Simulation summary

| Compound | Symmetry | System | Method | Remark | Result | experimental value |
|---|---|---|---|---|---|---|
| fluorite-type AuGa2 | - | (111)-oriented surface, 14.0 Å film | r2SCAN meta-GGA | - | γ_surf 0.75 J/m² | - |
| HfNb2WN4 | P-6m2, hexagonal | (11-20)-oriented surface, 5.9 Å film | DFT (PBEsol) | - | γ_surf 2.40 J/m² | - |
| ZrF4 | Ccce, orthorhombic | 2D form, 2 layers | r2SCAN+D3(BJ)-ATM | - | VBM depth below vacuum 10.35 eV | - |
| Na2LaSbTe4 | P2/m, monoclinic | - | r2SCAN meta-GGA | - | hole effective mass (harmonic mean over directions) 0.352 m_e; Voigt–Reuss–Hill shear modulus 17.12 GPa; Hill Young's modulus E_H 43.03 GPa; Voigt-Reuss-Hill Poisson ratio ν_VRH 0.257; longitudinal acoustic velocity (polycrystalline average) 3.213 km/s; polycrystalline transverse sound velocity 1.837 km/s | - |
| BaRh3Ge2 | P6/mmm | Y substituting for Ba, 1 in 6 | r2SCAN meta-GGA | - | a-axis length 5.817 Å; unit-cell parameter c 3.694 Å; average of the 20 shortest interatomic distances from the doping site 3.396 Å; lattice volume change on a per-atom basis -1.356 % | - |
| Zr2V2MoIr | Cmcm, orthorhombic | - | r2SCAN meta-GGA | - | formation energy per atom -0.46 eV atom⁻¹ | - |
| ScInTe2 | - | (10-10) slab, about 11 Å thick (on the ordered crystal's own axes), with Tl for the outermost In | DFT (PBEsol) | - | density of states within about 0.2 eV of the Fermi energy 0.360 states/eV per atom | - |
| BaIrO3 | P63mc, hexagonal | (10-10)-oriented surface, 19.8 Å film | DFT (PBEsol) | - | theoretical energy band gap 0.00 eV | bulk BaIrO3 (9R, C2/m): optical gap 0.15 eV (single crystal, approximate, gap opening below the 180 K magnetic transition) |
| Ti2V2Mn | I4/mmm | - | r2SCAN meta-GGA | - | formation energy per atom -0.02 eV atom⁻¹ | - |
| Fe4PdNi7 | P-1, triclinic | (001)-oriented surface, 12.3 Å film | DFT (PBEsol) | - | density of states within about 0.2 eV of the Fermi energy 1.037 states/eV per atom; spin polarization near the Fermi level -66.91 %; largest single-site spin moment (m_max) 2.929 Bohr magnetons | - |
| NiPd2Si4 | C2/m | - | HSE06 hybrid DFT | doubtful: it includes the strain energy of another functional's geometry | formation energy per atom -0.39 eV atom⁻¹ | - |
| Ca2YAu3 | Cmmm, orthorhombic | (010)-oriented surface, 15.2 Å film | v2-sregTM | - | density of states within about 0.2 eV of the Fermi energy 0.675 states/eV per atom | - |
| Pd2CuSn | P4/mmm | As substituting for Sn, 1 in 8 | DFT (PBEsol) | - | density of states within about 0.4 eV of the Fermi energy 0.500 states/eV per atom | - |
| TiPtTe4 | P-3m1, trigonal | neutral Vac_Te center (next to 3 Pt), 24-atom cell, from the pure elements | optB88-vdW | doubtful: it includes the strain energy of another functional's geometry | E_form 1.49 eV | - |
| ScZrTiNbC4 | Imma, orthorhombic | - | HSE06 hybrid DFT | - | formation energy per atom -0.81 eV atom⁻¹ | - |
| Ga2Te5 | Cmc21 | - | SCAN | doubtful: it includes the strain energy of another functional's geometry | formation energy per atom -0.25 eV atom⁻¹ | - |
| ZrSHBr | R3m | sheet, 4 layers | DFT-LDA | doubtful | electron affinity 6.79 eV | - |
| NpFe2Si2 | I4/mmm, tetragonal | (100)-oriented surface, 7.8 Å film | DFT-LDA | doubtful: the result may have an error that comes from the set-up or the analysis | largest single-site spin moment (m_max) 3.091 Bohr magnetons | - |
| In2SnBi2 | C2/m, monoclinic | - | r2SCAN meta-GGA | doubtful: it includes the strain energy of another functional's geometry | formation energy per atom 0.11 eV atom⁻¹ | - |
| K3NaCu2As2 | Pm, monoclinic | Pb_Na center, 1 in 4 | r2SCAN+rVV10+SOC | doubtful: it includes the strain energy of another functional's geometry | ΔE_sub 1.25 eV | - |
| EuAuAs | P63/mmc | (11-20) surface, 4.4 Å film | r2SCAN meta-GGA | - | work function φ 3.54 eV | - |
| NbPd9Ag2 | P4/mmm, tetragonal | In_Pd center (site 1 of 4), 1 in 18 | DFT (PBEsol) | - | ΔE_sub 0.51 eV | - |
| α-Sn | Fd-3m, cubic | (311)-oriented surface, 5.9 Å film, hydrogen-capped | DFT (PBEsol) | - | electron affinity 3.69 eV | - |
| U2W | I4/mmm, tetragonal | neutral Vac_U center, 27-atom cell | DFT (PBEsol) | - | density of states within about 0.4 eV of the Fermi energy 2.039 states/eV per atom | - |
| In2GeSiO7 | Cm | Pb substituting for In, 1 in 6 | GAM | doubtful: it includes the strain energy of another functional's geometry | ΔE_sub 1.96 eV | - |
| NpAsS | P4/nmm, tetragonal | - | r2SCAN meta-GGA | - | net magnetic moment μ 1.27 μ_B/atom | - |
| Hg2InAlCl4 | Cm, monoclinic | neutral Vac_In center, 32-atom cell | r2SCAN meta-GGA | - | theoretical largest gap near E_F 1.486 eV; theoretical HOMO-LUMO gap 0.000 eV | - |
| Ti3MoC4 | R-3m | (11-20) surface, 7.6 Å film | HSE06 hybrid DFT | - | density of states within about 0.2 eV of the Fermi energy 0.252 states/eV per atom | - |
| UAuSn | P63/mmc | - | r2SCAN meta-GGA | - | theoretical energy band gap 0.00 eV | band gap 0 eV (CaIn2 type, metallic, no gap) |
| In4Ga4P7As | Cm, monoclinic | - | PET-OMAD-S (machine-learned potential) | - | compression modulus 68 GPa | - |
| Cs2PdS2 | Immm, orthorhombic | (010)-oriented surface, 14.7 Å film | HSE06 hybrid DFT | - | average nearest-neighbor distance 2.771 Å; geometric slab thickness excluding atomic radii 13.82 Å; min. internuclear distance 2.387 Å | - |
| SrAg2Te2 | P-3m1, trigonal | (11-20)-oriented surface, 11.6 Å film | HISS | doubtful: it includes the strain energy of another functional's geometry | γ_surf 0.39 J/m² | - |